gallium antimonide, Va$_{Sb}$-Ga$_{Sb}$ associate, in the q = -1 charge state by DFT-r2SCAN → Bader charge of Sb (mean over 2 atoms 5.7 Å from the defect's centre) -0.33 e, Bader charge of Sb (mean over 2 atoms 6.4 Å from the defect's centre) -0.32 e